Calculated properties

the lanthanum scandium indium oxide La2ScInO [P4/mmm, no. 123] was studied in MACE-MPA-0 (machine-learned potential), where its G_Hill equals 31.56 GPa, its isotropic Young's modulus in the Voigt–Reuss–Hill (VRH) scheme equals 82.53 GPa, its second-order elastic constant C11 equals 117.1 GPa, its second-order elastic constant C12 equals 28.88 GPa, its second-order elastic constant C13 equals 62.44 GPa and its second-order elastic constant C33 equals 106.5 GPa.
SiSe2 [Fdd2, no. 43] was studied in MACE-MPA-0 (machine-learned potential), where its wavenumber of the lowest-lying optical phonon at the Brillouin zone centre (negative if imaginary) equals 23.94 cm-1.
Within LDA, LiGeP [R3m, no. 160] (remark: doubtful: the gap is so narrow that the bands may be inverted) is found to have a hole effective mass (harmonic mean over directions) of 0.433 m_0.
ordered Sr0.25Ba0.75S [Cmmm, no. 65] was studied in GGA-PBEsol (remark: without LO-TO splitting), where its highest-frequency Γ mode without LO–TO splitting equals 239 cm-1.
the La-Ag-Cu compound La2AgCu [Fm-3m, no. 225] was studied in r2SCAN+SOC, where its E_form equals -0.2 eV per atom.
Within HSE06+D3, the calcium aluminum sulfide CaAl2S4 [R-3m, no. 166] (strained +1.5% in shear between [1-100] and [0001]) is found to have a mean nearest-neighbor separation of 2.287 Å, a shortest bond length from S to its first coordination sphere of 2.145 Å and a distance from S to its farthest first-shell neighbor of 2.357 Å.
ordered Mg2In0.5Ga0.5NbN4 [Pm, no. 6] was studied in HSE06+BSE, where its ground-state direct-exciton binding energy equals 0.506 eV and its index of refraction at 589 nm (excitons included) equals 2.489.
the Pt-Al-Sn compound Pt5AlSn [P4/mmm, no. 123] was studied in PET-OMat-S (machine-learned potential) (remark: without LO-TO splitting), where its highest-frequency Γ mode without LO–TO splitting equals 221 cm-1.
HgGa4Sb4Te [R3m, no. 160] (uniaxially strained by +2% along [11-20], zero transverse strain) was studied in B3PW91, where its calculated minimum direct band gap equals 0.500 eV.
ordered Sn0.25Si0.75 [P-3m1, no. 164] (at a pressure of 3 GPa) was studied in GFN1-xTB (tight binding), where its average volume per atom equals 23 Å^3/atom.
the cesium vanadium iodide CsVI6 [C2/m, no. 12] was studied in GGA-PBEsol, where its total magnetic moment per atom equals 0.1 Bohr magnetons per atom.
ordered Cd0.6Hg0.4S0.8Te0.2 [R3m, no. 160] was studied in Stillinger-Weber (force field) (remark: without LO-TO splitting), where its highest-frequency Γ mode without LO–TO splitting equals 372 cm-1.
Within MACE-MPA-0 (machine-learned potential), the Ca-Ni-Pd-In compound Ca2NiPdIn4 [Amm2, no. 38] is found to have a G_Hill of 27.18 GPa, an isotropic Young's modulus in the Voigt–Reuss–Hill (VRH) scheme of 69.40 GPa, a Poisson's ratio from the Hill-averaged bulk and shear moduli of 0.277, a longitudinal sound velocity v_l (polycrystalline) of 3.690 km/s, a S-wave velocity of the polycrystalline material of 2.050 km/s and a Debye temperature Θ_D from the average sound velocity of 240.4 K.
Within r²SCAN, the barium gallium silicide BaGa4Si3 [P4/mmm, no. 123] (in the BaGa4Al3 lattice) is found to have a mean nearest-neighbor separation of 2.742 Å and a mean radius of the first coordination shell around the silicon site of 2.678 Å.
Within r²SCAN, Ti3NbC3N [Amm2, no. 38] is found to have a DOS within ~0.2 eV of E_F of 0.320 states/eV per atom.
Within rMS-RPBEl, Ti5VNiPd [Pmm2] is found to have a calculated E_g of 0.0 eV.